Calculated properties

formula & space group & system & theory & remark & quadrupole coupling eQVzz/h of ⁶¹Ni [MHz] \\
\hline
MgO & Fm-3m & Ni on Mg's site, charge 0, spin 1, about Oh symmetry, nucleus: Ni with 6 O at 2.11 Å, part of the defect and with the most spin & HSE06 hybrid DFT & not checked against measurements & 0.00 \\